## [Ce(H2O)9]⁴⁺(aq), tricapped trigonal prismatic, singlet
B3LYP-D4/C-PCM with 12 explicit outer waters results
mean Ce–O(H2O) bond length: 2.449 Å
⟨n_HB⟩ donated to outer-shell waters: 18
average hydrogen-bond number ⟨N_HB⟩ (donor: outer waters, acceptor: solute): 1

## gas-phase reaction Ir(acac)(chd) + NH3 → Ir(NH2)(chd) + Hacac, acac: acetylacetonato, chd: 1,3-cyclohexadiene
ωB97M(2)//PBE0-D3(BJ) results
remark: not checked against measurements
ΔH_298K for the reaction: 112.3 kJ/mol